Calculated properties

With DFT-PBEsol, we obtain for ordered RuGe₀.₂₅Si₀.₇₅ (space group #146) (keeping the Fe₄GeSi₃ lattice) (remark: doubtful: the gap is so narrow that the bands may be crossed or inverted) a calculated E_gap of 0.13 eV.
Calculations on W₃ReSe₈ (space group #187) (4.5 GPa) with optB88-vdW yield a calculated E_gap of 0.00 eV.